Compound  Space group  System  Method  Remark  log₁₀ solubility of Ar (Ar/host atomic ratio) at 100 °C  log₁₀ solubility of Ar (Ar/host atomic ratio) at 400 °C  log₁₀ solubility of Ar (Ar/host atomic ratio) at 800 °C
Ru  P63/mmc  Ar trapped at a vacancy, vacancies in equilibrium, under 1 bar of Ar, if no compound forms  r2SCAN  not checked against measurements  -126.3  -72.7  -47.9
ScAl  Pm-3m  argon in an interstitial position (Ar_i), in equilibrium with argon at 1 bar, assuming no compound precipitates  r2SCAN  not checked against measurements  -108.2  -63.0  -41.9